DFT results

Task: estimate the Boltzmann equation in PET-MAD, on a structure that the potential relaxed and DFT didn't result for Na2WO4 in Fd-3m (temperature: 300).
Answer: share of the lattice thermal conductivity that is tunnelling between modes at 300 K by the Boltzmann equation in a learned potential 11.86 %, share of the heat-carrying phonons' scattering that is by four-phonon collisions at 300 K by the Boltzmann equation in a learned potential 11.7 %, free path beyond which half of the heat is carried at 300 K by the Boltzmann equation in a learned potential 14.8 nm, lattice thermal conductivity along a at 300 K by the Boltzmann equation in a learned potential 2.59 W/(m K), lattice thermal conductivity along b at 300 K by the Boltzmann equation in a learned potential 2.59 W/(m K) and lattice thermal conductivity along c at 300 K by the Boltzmann equation in a learned potential 2.59 W/(m K)

Q: What does Boltzmann equation in PET-MAD, on a structure that the potential relaxed and DFT didn't give for Mg3HgSe4 in P-4m2 (temperature: 300)?
A: The share of the lattice thermal conductivity that is tunnelling between modes at 300 K by the Boltzmann equation in a learned potential is 4.06 %, the share of the heat-carrying phonons' scattering that is by four-phonon collisions at 300 K by the Boltzmann equation in a learned potential is 17.8 %, the free path beyond which half of the heat is carried at 300 K by the Boltzmann equation in a learned potential is 15.4 nm, the lattice thermal conductivity along a at 300 K by the Boltzmann equation in a learned potential is 3.15 W/(m K), the lattice thermal conductivity along b at 300 K by the Boltzmann equation in a learned potential is 3.15 W/(m K) and the lattice thermal conductivity along c at 300 K by the Boltzmann equation in a learned potential is 1.10 W/(m K).

Task: estimate the Boltzmann equation in PET-OMat, on a structure that the potential relaxed and DFT didn't result for orthorhombic MgCoSiO4 in Pnma, no. 62 (temperature: 300).
Answer: share of the lattice thermal conductivity that is tunnelling between modes at 300 K by the Boltzmann equation in a learned potential 8.33 %, share of the heat-carrying phonons' scattering that is by four-phonon collisions at 300 K by the Boltzmann equation in a learned potential 7.0 %, free path beyond which half of the heat is carried at 300 K by the Boltzmann equation in a learned potential 19.4 nm, lattice thermal conductivity along a at 300 K by the Boltzmann equation in a learned potential 3.47 W/(m K), lattice thermal conductivity along b at 300 K by the Boltzmann equation in a learned potential 6.23 W/(m K) and lattice thermal conductivity along c at 300 K by the Boltzmann equation in a learned potential 6.65 W/(m K)

Task: estimate the Boltzmann equation in PET-MAD, on a structure that the potential relaxed and DFT didn't result for monoclinic Ca2Ni3O8 in C2/m, no. 12 (temperature: 300).
Answer: share of the lattice thermal conductivity that is tunnelling between modes at 300 K by the Boltzmann equation in a learned potential 1.69 %, share of the heat-carrying phonons' scattering that is by four-phonon collisions at 300 K by the Boltzmann equation in a learned potential 2.7 %, free path beyond which half of the heat is carried at 300 K by the Boltzmann equation in a learned potential 50.5 nm, lattice thermal conductivity along a at 300 K by the Boltzmann equation in a learned potential 11.26 W/(m K), lattice thermal conductivity along b at 300 K by the Boltzmann equation in a learned potential 16.70 W/(m K) and lattice thermal conductivity along c at 300 K by the Boltzmann equation in a learned potential 17.65 W/(m K)

Q: What does Boltzmann equation in PET-MAD, on a structure that the potential relaxed and DFT didn't give for kesterite AgCuZnSnSe4 (temperature: 300)?
A: The share of the lattice thermal conductivity that is tunnelling between modes at 300 K by the Boltzmann equation in a learned potential is 6.79 %, the share of the heat-carrying phonons' scattering that is by four-phonon collisions at 300 K by the Boltzmann equation in a learned potential is 23.2 %, the free path beyond which half of the heat is carried at 300 K by the Boltzmann equation in a learned potential is 73.9 nm, the lattice thermal conductivity along a at 300 K by the Boltzmann equation in a learned potential is 1.80 W/(m K), the lattice thermal conductivity along b at 300 K by the Boltzmann equation in a learned potential is 1.80 W/(m K) and the lattice thermal conductivity along c at 300 K by the Boltzmann equation in a learned potential is 1.64 W/(m K).

Task: estimate the Boltzmann equation in PET-MAD, on a structure that the potential relaxed and DFT didn't result for cubic CaS in F-43m, no. 216 (temperature: 300).
Answer: share of the lattice thermal conductivity that is tunnelling between modes at 300 K by the Boltzmann equation in a learned potential 0.65 %, share of the heat-carrying phonons' scattering that is by four-phonon collisions at 300 K by the Boltzmann equation in a learned potential 9.7 %, free path beyond which half of the heat is carried at 300 K by the Boltzmann equation in a learned potential 41.4 nm, lattice thermal conductivity along a at 300 K by the Boltzmann equation in a learned potential 22.18 W/(m K), lattice thermal conductivity along b at 300 K by the Boltzmann equation in a learned potential 22.18 W/(m K) and lattice thermal conductivity along c at 300 K by the Boltzmann equation in a learned potential 22.18 W/(m K)

Task: estimate the Boltzmann equation in PET-MAD, on a structure that the potential relaxed and DFT didn't result for rhombohedral HgGa4Sb4Te in R3m, no. 160 (temperature: 300).
Answer: share of the lattice thermal conductivity that is tunnelling between modes at 300 K by the Boltzmann equation in a learned potential 2.27 %, share of the heat-carrying phonons' scattering that is by four-phonon collisions at 300 K by the Boltzmann equation in a learned potential 19.8 %, free path beyond which half of the heat is carried at 300 K by the Boltzmann equation in a learned potential 37.5 nm, lattice thermal conductivity along a at 300 K by the Boltzmann equation in a learned potential 5.36 W/(m K), lattice thermal conductivity along b at 300 K by the Boltzmann equation in a learned potential 5.36 W/(m K) and lattice thermal conductivity along c at 300 K by the Boltzmann equation in a learned potential 2.01 W/(m K)

Task: estimate the Boltzmann equation in PET-MAD, on a structure that the potential relaxed and DFT didn't result for CsCu3O2 in P-3m1 (temperature: 300).
Answer: share of the lattice thermal conductivity that is tunnelling between modes at 300 K by the Boltzmann equation in a learned potential 9.66 %, share of the heat-carrying phonons' scattering that is by four-phonon collisions at 300 K by the Boltzmann equation in a learned potential 18.9 %, free path beyond which half of the heat is carried at 300 K by the Boltzmann equation in a learned potential 3.7 nm, lattice thermal conductivity along a at 300 K by the Boltzmann equation in a learned potential 1.64 W/(m K), lattice thermal conductivity along b at 300 K by the Boltzmann equation in a learned potential 1.64 W/(m K) and lattice thermal conductivity along c at 300 K by the Boltzmann equation in a learned potential 0.63 W/(m K)

Q: What does Boltzmann equation in PET-MAD, on a structure that the potential relaxed and DFT didn't give for monoclinic CuHg2InSe4 in Cm, no. 8 (temperature: 300)?
A: The share of the lattice thermal conductivity that is tunnelling between modes at 300 K by the Boltzmann equation in a learned potential is 15.57 %, the share of the heat-carrying phonons' scattering that is by four-phonon collisions at 300 K by the Boltzmann equation in a learned potential is 28.4 %, the free path beyond which half of the heat is carried at 300 K by the Boltzmann equation in a learned potential is 6.0 nm, the lattice thermal conductivity along a at 300 K by the Boltzmann equation in a learned potential is 0.51 W/(m K), the lattice thermal conductivity along b at 300 K by the Boltzmann equation in a learned potential is 0.79 W/(m K) and the lattice thermal conductivity along c at 300 K by the Boltzmann equation in a learned potential is 0.61 W/(m K).

Task: estimate the Boltzmann equation in PET-MAD, on a structure that the potential relaxed and DFT didn't result for BeGeSbP in Cc (temperature: 300, grain: 20).
Answer: share of the lattice thermal conductivity that is tunnelling between modes at 300 K by the Boltzmann equation in a learned potential 0.14 %, share of the heat-carrying phonons' scattering that is by four-phonon collisions at 300 K by the Boltzmann equation in a learned potential 8.1 %, free path beyond which half of the heat is carried at 300 K by the Boltzmann equation in a learned potential 478.5 nm, lattice thermal conductivity along a at 300 K by the Boltzmann equation in a learned potential 29.83 W/(m K), lattice thermal conductivity along b at 300 K by the Boltzmann equation in a learned potential 28.99 W/(m K) and lattice thermal conductivity along c at 300 K by the Boltzmann equation in a learned potential 32.16 W/(m K)

Q: What does Boltzmann equation in PET-MAD, on a structure that the potential relaxed and DFT didn't give for orthorhombic Mg3ZnS4 in Pmn2_1, no. 31 (temperature: 300)?
A: The share of the lattice thermal conductivity that is tunnelling between modes at 300 K by the Boltzmann equation in a learned potential is 1.40 %, the share of the heat-carrying phonons' scattering that is by four-phonon collisions at 300 K by the Boltzmann equation in a learned potential is 8.9 %, the free path beyond which half of the heat is carried at 300 K by the Boltzmann equation in a learned potential is 102.9 nm, the lattice thermal conductivity along a at 300 K by the Boltzmann equation in a learned potential is 15.94 W/(m K), the lattice thermal conductivity along b at 300 K by the Boltzmann equation in a learned potential is 13.83 W/(m K) and the lattice thermal conductivity along c at 300 K by the Boltzmann equation in a learned potential is 16.12 W/(m K).

Q: What does Boltzmann equation in PET-MAD, on a structure that the potential relaxed and DFT didn't give for tetragonal Cu2AlBS4 in I-4, no. 82 (temperature: 300)?
A: The share of the lattice thermal conductivity that is tunnelling between modes at 300 K by the Boltzmann equation in a learned potential is 3.00 %, the share of the heat-carrying phonons' scattering that is by four-phonon collisions at 300 K by the Boltzmann equation in a learned potential is 14.0 %, the free path beyond which half of the heat is carried at 300 K by the Boltzmann equation in a learned potential is 171.8 nm, the lattice thermal conductivity along a at 300 K by the Boltzmann equation in a learned potential is 5.78 W/(m K), the lattice thermal conductivity along b at 300 K by the Boltzmann equation in a learned potential is 5.78 W/(m K) and the lattice thermal conductivity along c at 300 K by the Boltzmann equation in a learned potential is 6.62 W/(m K).

Task: estimate the Boltzmann equation in PET-MAD, on a structure that the potential relaxed and DFT didn't result for Cd4Ge2O7(O3) in Imm2 (temperature: 300).
Answer: share of the lattice thermal conductivity that is tunnelling between modes at 300 K by the Boltzmann equation in a learned potential 25.64 %, share of the heat-carrying phonons' scattering that is by four-phonon collisions at 300 K by the Boltzmann equation in a learned potential 29.7 %, free path beyond which half of the heat is carried at 300 K by the Boltzmann equation in a learned potential 19.1 nm, lattice thermal conductivity along a at 300 K by the Boltzmann equation in a learned potential 1.11 W/(m K), lattice thermal conductivity along b at 300 K by the Boltzmann equation in a learned potential 0.84 W/(m K) and lattice thermal conductivity along c at 300 K by the Boltzmann equation in a learned potential 1.16 W/(m K)

Q: What does Boltzmann equation in PET-MAD, on a structure that the potential relaxed and DFT didn't give for hexagonal SrGaAsO in P6_3mc, no. 186 (temperature: 300)?
A: The share of the lattice thermal conductivity that is tunnelling between modes at 300 K by the Boltzmann equation in a learned potential is 0.95 %, the share of the heat-carrying phonons' scattering that is by four-phonon collisions at 300 K by the Boltzmann equation in a learned potential is 8.0 %, the free path beyond which half of the heat is carried at 300 K by the Boltzmann equation in a learned potential is 27.5 nm, the lattice thermal conductivity along a at 300 K by the Boltzmann equation in a learned potential is 9.13 W/(m K), the lattice thermal conductivity along b at 300 K by the Boltzmann equation in a learned potential is 9.13 W/(m K) and the lattice thermal conductivity along c at 300 K by the Boltzmann equation in a learned potential is 5.10 W/(m K).

Q: What does Boltzmann equation in PET-MAD, on a structure that the potential relaxed and DFT didn't give for triclinic SrNb4O10 in P1, no. 1 (temperature: 300)?
A: The share of the lattice thermal conductivity that is tunnelling between modes at 300 K by the Boltzmann equation in a learned potential is 11.32 %, the share of the heat-carrying phonons' scattering that is by four-phonon collisions at 300 K by the Boltzmann equation in a learned potential is 3.9 %, the free path beyond which half of the heat is carried at 300 K by the Boltzmann equation in a learned potential is 27.2 nm, the lattice thermal conductivity along a at 300 K by the Boltzmann equation in a learned potential is 4.53 W/(m K), the lattice thermal conductivity along b at 300 K by the Boltzmann equation in a learned potential is 4.49 W/(m K) and the lattice thermal conductivity along c at 300 K by the Boltzmann equation in a learned potential is 3.13 W/(m K).

Task: estimate the Boltzmann equation in PET-MAD, on a structure that the potential relaxed and DFT didn't result for Al4Sb3P in I-42m (temperature: 300).
Answer: share of the lattice thermal conductivity that is tunnelling between modes at 300 K by the Boltzmann equation in a learned potential 0.00 %, share of the heat-carrying phonons' scattering that is by four-phonon collisions at 300 K by the Boltzmann equation in a learned potential 16.0 %, free path beyond which half of the heat is carried at 300 K by the Boltzmann equation in a learned potential 416.2 nm, lattice thermal conductivity along a at 300 K by the Boltzmann equation in a learned potential 29.99 W/(m K), lattice thermal conductivity along b at 300 K by the Boltzmann equation in a learned potential 29.99 W/(m K) and lattice thermal conductivity along c at 300 K by the Boltzmann equation in a learned potential 27.27 W/(m K)